Computed values

With PBEsol ΔSCF on HSE06 geometries, we obtain for an O atom (bonded to 2 Al at 1.82 to 1.84 Å and 1 Zr at 2.12 Å; 0.6 Å into the amorphous ZrO2 from the interface) in a stack of non-crystalline ZrO2 layer over a non-crystalline Al2O3 underlayer (remark: atoms' shifts narrowly missed their lab check; one small model of the interface) an O 1s BE shift (reference: mean peak position inside the amorphous ZrO2 film) of 0.26 eV, an initial-state component of the oxygen 1s chemical shift from the mean peak position inside the amorphous ZrO2 of -0.37 eV and a final-state part of the O 1s CLS (vs. a-ZrO2 interior mean) of 0.63 eV. Calculations on the (30-31) surface of Ru (P63/mmc) (unreconstructed, terrace ending in a close pair of planes, vicinal to (10-10), lowest-energy edge termination in PBEsol, whose least coordinated atom is Ru with 8 neighbours) with LDA on rescaled PBEsol geometries (remark: not checked against measurements) yield a workfunction of 5.17 eV. In experiments on Ru (hexagonal close packed, P63/mmc), the work function is 4.71 eV. With r2SCAN-D4//ωB97X-D3(BJ), we obtain for gaseous Sb(CF3) (name: (trifluoromethyl)antimony) (remark: the singlet is spin-contaminated, so the true gap is probably about twice this) an electronic energy difference (singlet minus triplet) of 0.29 eV. Calculations on a lone P atom on a single substrate-free layer of pristine 2D h-BN (in its as-landed position) with RPBE-D3(0) on r2SCAN+rVV10 geometries yield a net spin moment of 3 μB. Calculations on the gas-phase reaction Al(CH3O)I2 → Al(CH3O)I + I with r2SCAN-D4//PBE0-D3(BJ) (remark: not checked against measurements) yield a ΔH_rxn at 298 K of 321.5 kJ/mol. With r2SCAN+rVV10, we obtain for the band of the skeletal bend at CH2 bonded to C and N (mixed with the antisymmetric Hf-N stretch of N bonded to two C and Hf; skeletal bend at N bonded to two C and Hf; one mode per cell) at the reacting site after the step N-H* + Hf(NEtMe)4 → N-Hf(NEtMe)3* + HNEtMe on AlN(10-10), with one NH2 on each top Al and one H on each top N (0.9 nm² cell) (remark: noisy force constants; the product may have lower forms) a harmonic frequency ω of 416 cm-1 and a harmonic frequency of the deuterated isotopologue (D replacing H) of 368 cm-1. Calculations on the (N_O + Ga_i) complex in β-gallium(III) oxide (C2/m) (charge +2, at a 3-fold site of O and a 4-fold site of Ga, C1 but nearly Cs symmetry, local vibrational mode: the only one, mainly a stretch of Ga-N) with PBEsol at r2SCAN's lattice (remark: its lab check passed, but had no case like this) yield a harmonic frequency ω of 827 cm-1. With rev-vdW-DF2, we obtain for SiCl3I adsorbed on Co/Si-terminated CoSi(100) a shortest adsorbate-to-substrate Cl–Co bond distance of 2.52 Å, a shortest adsorbate-to-substrate I–Co bond distance of 2.58 Å, a longest intra-adsorbate Cl-Si bond length of 2.09 Å and an internal Si-I bond length of the adsorbate of 2.50 Å. Calculations on the Zn + Ta system (two neutral atoms in free space) (energy: CM frame, scattering: classical, potential: repulsive part, state: lowest found) with scalar-relativistic PBE0 (remark: not checked against measurements) yield a transport cross section at 100 eV of 4.34 Å², a transport cross section at 300 eV of 2.78 Å², a transport cross section at 1000 eV of 1.60 Å² and a transport cross section at 3000 eV of 0.903 Å². Calculations on the reaction Si-N + NH3 → Si-NH2 + H-N of one molecule with one Si-N bond in Si3N4 (amorphous) (for one representative 1.74 Å Si–N bond, attacked Si coordinated by 4 N, leaving N by 3 Si, at 109° and 130° to the breaking bond) with PBE0-D3(BJ) on r2SCAN+rVV10 geometries (remark: a learned potential made the glass) yield a calculated zone-centre energy gap of the cell prior to the molecule's arrival of 4.89 eV and a calculated band gap Eg of the simulation cell (Γ point, pre-reactive complex) of 4.83 eV. With DFT-r2SCAN, we obtain for near-interfacial V_O defect containing 2 added H atoms, a-Al2O3 on a-In3GaZn2O8 (5.2 Å from interface 1 on the amorphous Al2O3 side) (remark: one site in one model; a nearby site is lower; a lower state of another sort isn't counted; a lower structure may be missing; not checked against measurements) an energy released on binding 2 free H atoms at constant charge +2 of 5.43 eV and a total energy gain from adding 2 free H atoms, with the Fermi level at the bottom of the conduction band of amorphous In3GaZn2O8 of 5.43 eV. With PBE0-D3(BJ)//ωB97X-D3(BJ), we obtain for the gas-phase dissociative electron attachment e⁻ + V(OiPr)3 → V(OiPr)2⁻ + OiPr (remark: not checked against measurements) a 0 K thermochemical limit for the reaction of 3.21 eV. With HSE06 on r2SCAN geometries, we obtain for an O atom (bonded to 2 In and 1 Ga at 1.83 to 2.13 Å) (the higher in coupling of 2 such) in amorphous InGaZnO4 with a low mass density of 5.53 g cm⁻³ (quenched, defect-free, sample ID 6) (remark: such values missed their lab check; a learned potential made the glass) a ¹⁷O quadrupolar coupling constant C_Q of 5.26 MHz. With LAK on r2SCAN geometries, we obtain for a Ga atom (with a share of the trapped electrons; neighbours O at 1.90, 1.94 and 1.97 Å; nearest metal In at 2.75 Å; 1.58 Å from the defect) at an O vacancy (charge 0; the missing O was bonded to 3 In and 1 Ga; nearest metals Ga at 1.6 Å, In at 1.9 Å, In at 2.4 Å, In at 2.4 Å and Ga at 3.5 Å) in amorphous oxide with a metal composition of In:Ga:Zn = 2:1:2 (remark: such values missed their lab check; a learned potential made the glass) a C_Q(⁷¹Ga) of -21.1 MHz and an asymmetry ηQ of the quadrupole coupling tensor of 0.23. Calculations on an O vacancy near the interface of amorphous SiO2 on amorphous InGaZnO4 (model 2) (1.8 Å into the amorphous SiO2 from interface 1, total charge 0, reaction: Si-Si + HF → Si-F + H-Si) with DFT-HSE06 (remark: one path at one site in one model; may include a change elsewhere in the stack; not checked against measurements) yield an ETS − E(site⁰) − E(HF, gas) of 0.93 eV and a final-state energy relative to the isolated neutral site and gas-phase HF of -2.86 eV. Calculations on gaseous AsH2I (name: iodoarsine) with ωB97M-V//ωB97X-D3(BJ) yield a negative-ion energy change on relaxing from the neutral's geometry of -1.04 eV.